DFT results

Calculations on Cr substituting for Mo (12-fold site) in Mo3B2 (P4/mbm) (1 in 18) with DFT-HSE06 (remark: doubtful: it includes the strain energy of another functional's geometry) yield a substitution energy of 0.75 eV.

With DFT-PBEsol, we obtain for Pb substituting for Ag (10-fold site) in CaAg6Ga4 (P-6m2) (1 in 18) a substitution energy of 0.60 eV.

With DFT-PBEsol, we obtain for a strontium substitutional on potassium in hexagonal AgCuK2Te2 (P-6m2) (1 in every 8 substituted) (remark: doubtful) a substitution energy of -0.09 eV.

With DFT-r2SCAN, we obtain for Zn substituting for Si in Fe3Al2Si (P-3m1) (1 in 9) (remark: doubtful) a substitution energy of 0.90 eV.

Calculations on a vanadium substitutional on manganese in Cu3Au-type MnNi3 (1 in every 8 substituted) with r2SCAN+rVV10 (remark: doubtful: it includes the strain energy of another functional's geometry) yield a substitution energy of 0.05 eV.

Calculations on a silicon substitutional on germanium (site 1 of 2) in tetragonal Ge5TeY8 (I-4) (1 in every 10 substituted) with MS-PBEl (remark: doubtful: it includes the strain energy of another functional's geometry) yield a substitution energy of 0.40 eV.

Calculations on Ru substituting for Mg in MgC2 (P42/mnm) (1 in 16) with DFT-HSE06 yield a substitution energy of 1.77 eV.

Calculations on a nickel substitutional on iron in tetragonal CFeY2Zn (P4/mmm) (1 in every 6 substituted) with GAM (remark: doubtful: it includes the strain energy of another functional's geometry) yield a substitution energy of -0.66 eV.

With PET-OMat-S (machine-learned potential), we obtain for I substituting for Te (site 2 of 6) in CsSiTe3 (Cc) (1 in 24) a substitution energy of 0.15 eV.

Calculations on an oxygen substitutional on nitrogen (site 3 of 3) in orthorhombic ordered In0.6Ga0.4N (Imm2) (1 in every 15 substituted) with DFT-PBEsol yield a substitution energy of -2.13 eV.

With TM, we obtain for a magnesium substitutional on titanium in monoclinic Al8Mo2Ti (Cm) (1 in every 5 substituted) (remark: doubtful: it includes the strain energy of another functional's geometry) a substitution energy of 1.55 eV.

Calculations on a mercury substitutional on silver (6-fold site) in orthorhombic Ag2S (Cmcm) (1 in every 16 substituted) with optB88-vdW (remark: doubtful: it includes the strain energy of another functional's geometry) yield a substitution energy of 0.87 eV.

Calculations on a cadmium substitutional on silver (9-fold site) in hexagonal Ag4Al6Ca (P-6m2) (1 in every 12 substituted) with DFT-HSE06 (remark: doubtful: it includes the strain energy of another functional's geometry) yield a substitution energy of 0.93 eV.

With MACE-MPA-0+D3(BJ) (machine-learned potential), we obtain for a zinc substitutional on aluminum in double perovskite AlNbO6Sr2 (1 in every 4 substituted) a substitution energy of 5.43 eV.

With r2SCAN+rVV10, we obtain for Bi substituting for Al in B2 RhAl (Pm-3m) (1 in 16) a substitution energy of 4.98 eV.

With PET-OMAD-S (machine-learned potential), we obtain for a tin substitutional on antimony (site 1 of 3) in orthorhombic Al5As3GaSb3 (Pmm2) (1 in every 6 substituted) a substitution energy of 1.01 eV.

Calculations on a zinc substitutional on iron in rhombohedral FeNb2V3 (R-3m) (1 in every 4 substituted) with DFT-r2SCAN yield a substitution energy of 0.36 eV.

With DFT-PBEsol, we obtain for Mn substituting for Co in Nb2Fe3Co (R-3m) (1 in 4) a substitution energy of 0.10 eV.

Calculations on a silver substitutional on copper in trigonal AuCu (P-3m1) (1 in every 18 substituted) with optB88-vdW (remark: doubtful: it includes the strain energy of another functional's geometry) yield a substitution energy of -0.10 eV.

Calculations on a cobalt substitutional on nickel in rhombohedral Ge4NiPt3Ti4 (R3m) (1 in every 4 substituted) with r2SCAN+rVV10 yield a substitution energy of 0.59 eV.

Calculations on a tin substitutional on lead in cubic K2O3Pb2 (I213) (1 in every 8 substituted) with DFT-PBEsol yield a substitution energy of -0.73 eV.

Calculations on a silicon substitutional on arsenic in hexagonal As2Hf6Mn (P-62m) (1 in every 6 substituted) with r2SCAN+rVV10 (remark: doubtful: it includes the strain energy of another functional's geometry) yield a substitution energy of 0.70 eV.

Calculations on a nickel substitutional on cadmium in tetragonal As2Cd (I4122) (1 in every 8 substituted) with DFT-r2SCAN yield a substitution energy of 1.55 eV.

With DFT-PBEsol, we obtain for an antimony substitutional on bismuth in tetragonal BaBiP2Pd4 (P4/mmm) (1 in every 4 substituted) a substitution energy of -0.44 eV.